- CuPS₃ in C2/m: r²SCAN (remark: elastically unstable) single-crystal elastic constant C46 -4.1 GPa